{"formula": "BCl3 adsorbed at the bare WC(0001) surface terminated by W atoms", "case": "coverage 1.14 per nm², reacted: split into BCl2 (on W) and Cl (on W), 1 B-Cl bond opened", "xc": "r²SCAN+rVV10", "remark": "this method missed its lab check; other products may be lower", "reactive chemisorption energy, gas-phase reference (negative = exothermic) [eV]": -3.37}
{"formula": "amorphous In2O3", "case": "In atom (bonded to 5 O at 2.00 to 2.26 Å), quenched structure 6, no defects", "xc": "DFT (r2SCAN)", "remark": "such values missed their lab check, which had only other elements; a learned potential made the glass", "¹¹⁵In NMR quadrupolar coupling parameter C_Q [MHz]": 228, "asymmetry parameter of the nuclear quadrupole interaction": 0.71}
{"formula": "cubic zinc-blende BeO with 33.3% of the cations substituted by Zn", "case": "fully relaxed Be32Zn16O48 supercell, one special quasi-random structure", "xc": "r²SCAN+rVV10", "remark": "not checked against measurements", "unit-cell edge length a [Å]": 4.041}
{"formula": "amorphous In-Ga-O with In:Ga = 1:1", "case": "O atom (bonded to 1 In and 2 Ga; 3.07 Å from the defect) at interstitial H (charge -1; as H on metal; nearest metals In at 1.7 Å, Ga at 2.7 Å, In at 2.8 Å, Ga at 2.8 Å and Ga at 3.4 Å)", "xc": "LAK on r²SCAN geometries", "remark": "such values missed their lab check; a learned potential made the glass; usually not the lowest form at this charge", "¹⁷O quadrupolar coupling constant C_Q [MHz]": 5.12}
{"formula": "zircon-type ZrSiO4", "case": "vacant oxygen site adjacent to substitutional aluminum on the silicon site, charge +2, spin 1/2, about C1 symmetry, nucleus: O with 2 Zr at 2.18 to 2.24 Å and 1 O at 2.45 Å, with the most spin", "xc": "PBEsol on HSE06 geometries", "isotropic part of the ¹⁷O hyperfine tensor [MHz]": -25.4, "¹⁷O anisotropic HFCC A_aniso (A∥ = A_iso + 2A_aniso) [MHz]": -117, "e²qQ/h for ¹⁷O [MHz]": -13.8, "net unpaired spin inside the atomic Voronoi polyhedron [electrons]": 0.826}
{"formula": "Al- and V-codoped o-HfO2 (Pca2₁), Al at 9.38% and V at 9.38% of the cation sublattice", "case": "zero stress, single Hf26Al3V3O64 SQS, single domain, axis 1 ∥ long axis, axis 3 ∥ P (fluorite reference)", "xc": "r²SCAN+rVV10", "remark": "not checked against measurements", "piezoelectric modulus d31 [pm/V]": -19.9, "piezoelectric modulus d32 [pm/V]": -4.9, "piezoelectric modulus d15 [pm/V]": -33.9, "piezoelectric modulus d24 [pm/V]": 10.2}
{"formula": "CoFe", "sg": "Pm-3m, no. 221", "case": "pure shear stress on the (112) plane in the [-1-11] direction", "xc": "DFT (r2SCAN)", "shear force per unit deformed area at 1.4% shear strain [GPa]": 1.39, "shear force per unit deformed area at 3.5% shear strain [GPa]": 3.24, "shear force per unit deformed area at 7% shear strain [GPa]": 6.06, "shear force per unit deformed area at 10.5% shear strain [GPa]": 8.62, "shear force per unit deformed area at 14% shear strain [GPa]": 10.4, "shear force per unit deformed area at 17.5% shear strain [GPa]": 11.5}
{"formula": "step in which adsorbed TiI4 and adsorbed SiCl3 react to give adsorbed TiI3 and adsorbed SiCl3I on Si/Ti-terminated Ti5Si3(0001)", "xc": "RPBE//rev-vdW-DF2", "remark": "this method puts whole depositions too far uphill; the program warned about an electronic state", "energy of reaction with all species adsorbed separately [eV]": -0.06}
{"formula": "single Br atom on free-standing monolayer 1H-MoS2 with O substituting one S in the top layer", "case": "landing site when arriving from above", "xc": "HSE06-D3(BJ) on r²SCAN+rVV10 geometries", "total spin moment Ms [μB]": 1, "computed E_LUMO − E_HOMO at Γ (81 sheet atoms per periodic cell) [eV]": 1.08}
{"formula": "amorphous In-Zn-O with In:Zn = 1:1", "case": "Zn atom (bonded to 3 O; to 4 O without the defect; 1.67 Å from the defect) at an O vacancy (charge 0; the missing O was bonded to 1 In and 2 Zn; nearest metals Zn at 1.4 Å, Zn at 1.7 Å, In at 1.9 Å, Zn at 3.4 Å and Zn at 3.5 Å)", "xc": "DFT (r2SCAN)", "remark": "not checked against measurements; a learned potential made the glass; with the core hole its sign may differ", "initial-state Zn 1s binding energy relative to the average for zinc in the defect-free film [eV]": 0.95, "initial-state Zn 1s core-level shift (CLS) from the same atom's binding energy in the pristine structure [eV]": 1.01}
{"formula": "amorphous Ga-Zn oxide (Ga:Zn = 1:1)", "case": "Ga atom (bonded to 4 O; 3.66 Å from the defect) at an O vacancy (charge +2; the missing O was bonded to 2 Ga and 1 Zn; nearest metals Zn at 2.1 Å, Ga at 2.1 Å, Ga at 2.5 Å, Ga at 3.1 Å and Ga at 3.7 Å)", "xc": "DFT (r2SCAN)", "remark": "not checked against measurements; a learned potential made the glass; includes a lasting rearrangement of the glass; without the cell's charged background, about 0.2 eV higher per unit of positive charge; with the core hole its sign may differ", "initial-state Ga 1s binding energy relative to the average for gallium in the defect-free film [eV]": -0.03, "initial-state Ga 1s core-level shift (CLS) from the same atom's binding energy in the pristine structure [eV]": 0.02}
{"formula": "Ru", "sg": "P63/mmc, no. 194", "case": "pure shear stress on the (11-20) plane in the [0001] direction", "xc": "DFT (r2SCAN)", "strain along the plane normal under 1.4% shear [%]": 0.0, "strain along the plane normal under 3.5% shear [%]": 0.0, "strain along the plane normal under 7% shear [%]": 0.1, "strain along the plane normal under 10.5% shear [%]": 0.2}